At the r²SCAN, intrinsic part, bands filled at 300 K level, L12 Ir$_3$Zr [Pm-3m, No. 221] shows a spin-Hall conductivity (SHC) at the r²SCAN level of -98 ħ/e S/cm and a σ$_{SH}$ (r2SCAN, spin ∥ spin current) of 0 ħ/e S/cm.
According to r²SCAN, intrinsic part, bands filled at 300 K, Li2NiIr2Zn [Amm2] has a spin-Hall conductivity (SHC) at the r²SCAN level of 552 ħ/e S/cm and a σ$_{SH}$ (r2SCAN, spin ∥ spin current) of 415 ħ/e S/cm.
At the r²SCAN, intrinsic part, bands filled at 300 K level, Ta$_4$HfC$_3$ [R-3m, No. 166] shows a spin-Hall conductivity (SHC) at the r²SCAN level of -958 ħ/e S/cm and a σ$_{SH}$ (r2SCAN, spin ∥ spin current) of 23 ħ/e S/cm.
According to r²SCAN, intrinsic part, bands filled at 300 K, Pt$_8$Pd$_2$As$_3$Se$_5$ [P1, No. 1] has a spin-Hall conductivity (SHC) at the r²SCAN level of 267 ħ/e S/cm and a σ$_{SH}$ (r2SCAN, spin ∥ spin current) of 395 ħ/e S/cm.
According to r²SCAN, intrinsic part, bands filled at 300 K, Pt$_3$BaO$_4$ [Pm-3n, No. 223] has a spin-Hall conductivity (SHC) at the r²SCAN level of 62 ħ/e S/cm and a σ$_{SH}$ (r2SCAN, spin ∥ spin current) of 0 ħ/e S/cm.
According to r²SCAN, intrinsic part, bands filled at 300 K, Ta$_9$B$_8$ [I-4m2, No. 119] has a spin-Hall conductivity (SHC) at the r²SCAN level of -1104 ħ/e S/cm and a σ$_{SH}$ (r2SCAN, spin ∥ spin current) of 54 ħ/e S/cm.
According to r²SCAN, intrinsic part, bands filled at 300 K, TlAu$_2$Na [Pmma, No. 51] has a spin-Hall conductivity (SHC) at the r²SCAN level of 257 ħ/e S/cm and a σ$_{SH}$ (r2SCAN, spin ∥ spin current) of 395 ħ/e S/cm.
According to r²SCAN, intrinsic part, bands filled at 300 K, Os$_2$IrO$_6$ [P4$_2$/mnm, No. 136] has a spin-Hall conductivity (SHC) at the r²SCAN level of -248 ħ/e S/cm and a σ$_{SH}$ (r2SCAN, spin ∥ spin current) of 31 ħ/e S/cm.
At the r²SCAN, intrinsic part, bands filled at 300 K level, L11 CuPt [R-3m, No. 166] shows a spin-Hall conductivity (SHC) at the r²SCAN level of 835 ħ/e S/cm and a σ$_{SH}$ (r2SCAN, spin ∥ spin current) of 160 ħ/e S/cm.
According to r²SCAN, intrinsic part, bands filled at 300 K, Ta$_2$Se [P4/mmm, No. 123] has a spin-Hall conductivity (SHC) at the r²SCAN level of -482 ħ/e S/cm and a σ$_{SH}$ (r2SCAN, spin ∥ spin current) of 713 ħ/e S/cm.
At the r²SCAN, intrinsic part, bands filled at 300 K level, Re$_2$B [P6$_3$/mmc, No. 194] shows a spin-Hall conductivity (SHC) at the r²SCAN level of -336 ħ/e S/cm and a σ$_{SH}$ (r2SCAN, spin ∥ spin current) of 276 ħ/e S/cm.
According to r²SCAN, intrinsic part, bands filled at 300 K, ReMoTa$_4$N$_4$ [Cmmm, No. 65] has a spin-Hall conductivity (SHC) at the r²SCAN level of -146 ħ/e S/cm and a σ$_{SH}$ (r2SCAN, spin ∥ spin current) of 175 ħ/e S/cm.
According to r²SCAN, intrinsic part, bands filled at 300 K, Ta$_8$ZrHf$_3$Sb$_3$As [Pmm2, No. 25] has a spin-Hall conductivity (SHC) at the r²SCAN level of -806 ħ/e S/cm and a σ$_{SH}$ (r2SCAN, spin ∥ spin current) of 421 ħ/e S/cm.
At the r²SCAN, intrinsic part, bands filled at 300 K level, BiMo3Te3 [Imma] shows a spin-Hall conductivity (SHC) at the r²SCAN level of 35 ħ/e S/cm and a σ$_{SH}$ (r2SCAN, spin ∥ spin current) of 48 ħ/e S/cm.
According to r²SCAN, intrinsic part, bands filled at 300 K, Nb$_2$TaLiHO$_3$ [P4/mmm, No. 123] (remark: without its moments) has a spin-Hall conductivity (SHC) at the r²SCAN level of -645 ħ/e S/cm and a σ$_{SH}$ (r2SCAN, spin ∥ spin current) of 107 ħ/e S/cm.
At the r²SCAN, intrinsic part, bands filled at 300 K level, WNb$_2$O$_3$ [P4/mmm, No. 123] (remark: without its moments) shows a spin-Hall conductivity (SHC) at the r²SCAN level of -202 ħ/e S/cm and a σ$_{SH}$ (r2SCAN, spin ∥ spin current) of 47 ħ/e S/cm.